r2SCAN run on mercury cadmium sulfide HgCd₂S₃ (space group No. 36) finished: rigidity modulus = 16 GPa, Young modulus = 44 GPa
r2SCAN run on Sb₃O₃S (space group No. 148) finished: rigidity modulus = 21 GPa, Young modulus = 46 GPa
r2SCAN run on BaMo₂O₄(AsO₄)₂ (space group No. 14) finished: rigidity modulus = 32 GPa, Young modulus = 80 GPa
r2SCAN run on Mn-Ga-Al compound MnGaAl (space group No. 129) finished: rigidity modulus = 53 GPa, Young modulus = 137 GPa
r2SCAN+D4 run on bismuth arsenide (space group No. 160) finished: rigidity modulus = 25 GPa, Young modulus = 63 GPa
r2SCAN run on Ag₃Se₄Cl (space group No. 160) finished: rigidity modulus = 6 GPa, Young modulus = 17 GPa
r2SCAN run on lanthanum silicide La₃Si (space group No. 62) finished: rigidity modulus = 19 GPa, Young modulus = 47 GPa
r2SCAN+rVV10 run on lanthanum bismuth telluride La₄BiTe₇ (space group No. 111) finished: rigidity modulus = 31 GPa, Young modulus = 78 GPa
r2SCAN run on Ti4GaAlN2 (space group P-6m2) finished: rigidity modulus = 124 GPa, Young modulus = 300 GPa
r2SCAN+rVV10 run on rhodium metal finished: rigidity modulus = 170 GPa, Young modulus = 428 GPa [experimental value: shear modulus 147 GPa (fcc, 298 K, annealed), Young's modulus 380 GPa (fcc, sample of hardness 135 HB)]
r2SCAN run on Dy-Pd-In compound Dy₂Pd₂In (space group No. 127) finished: rigidity modulus = 35 GPa, Young modulus = 95 GPa
r2SCAN run on barium bismuth oxide Ba₈Bi₁₀O₂₇ (space group No. 148) finished: rigidity modulus = 46 GPa, Young modulus = 119 GPa
r2SCAN+rVV10 run on Ag-Sn compound Ag₇Sn (space group No. 225) finished: rigidity modulus = 31 GPa, Young modulus = 84 GPa
r2SCAN run on distrontium rhodate (space group No. 142) finished: rigidity modulus = 59 GPa, Young modulus = 153 GPa
r2SCAN run on hafnium tantalum arsenide HfTaAs (space group No. 62) finished: rigidity modulus = 94 GPa, Young modulus = 240 GPa
r2SCAN run on calcium zinc silicide Ca₂ZnSi (space group No. 11) finished: rigidity modulus = 33 GPa, Young modulus = 80 GPa
r2SCAN+rVV10 run on tin sulfide Sn₄S₅ (space group No. 87) finished: rigidity modulus = 22 GPa, Young modulus = 59 GPa
r2SCAN run on gadolinium indate (space group No. 185) finished: rigidity modulus = 62 GPa, Young modulus = 163 GPa
r2SCAN run on titanium gallium nitride Ti₃Ga₂N (space group No. 213) finished: rigidity modulus = 108 GPa, Young modulus = 268 GPa
r2SCAN run on Ag-In-Sn compound Ag₅InSn (space group No. 15) finished: rigidity modulus = 20 GPa, Young modulus = 56 GPa
r2SCAN run on Mn-Ni-Sn compound MnNiSn (space group No. 216) finished: rigidity modulus = 44 GPa, Young modulus = 116 GPa
r2SCAN run on LaNi2Si (space group Cmcm) finished: rigidity modulus = 36 GPa, Young modulus = 97 GPa
r2SCAN run on Lu-Ga compound LuGa₃ (space group No. 221) finished: rigidity modulus = 40 GPa, Young modulus = 103 GPa
r2SCAN run on Mn8Rh (space group I4/mmm) finished: rigidity modulus = 67 GPa, Young modulus = 160 GPa
r2SCAN run on scandium sulfide Sc₄S₃ (space group No. 65) finished: rigidity modulus = 54 GPa, Young modulus = 136 GPa
r2SCAN+rVV10 run on ZrSeS₂ (space group No. 11) finished: rigidity modulus = 24 GPa, Young modulus = 60 GPa
r2SCAN run on CaSiTeO6 (space group P312) finished: rigidity modulus = 71 GPa, Young modulus = 180 GPa
r2SCAN run on hafnium tungsten silicide HfWSi (space group No. 189) finished: rigidity modulus = 101 GPa, Young modulus = 262 GPa
r2SCAN run on CaY2Ge4O12 (space group Cmme) finished: rigidity modulus = 61 GPa, Young modulus = 158 GPa
r2SCAN+rVV10 run on olivine-type Mg₂GeSe₄ finished: rigidity modulus = 26 GPa, Young modulus = 67 GPa
r2SCAN run on cesium erbium oxide CsErO₂ (space group No. 194) finished: rigidity modulus = 47 GPa, Young modulus = 121 GPa
r2SCAN run on Tm-Cd-Pb compound Tm₂CdPb₃ (space group No. 65) finished: rigidity modulus = 26 GPa, Young modulus = 68 GPa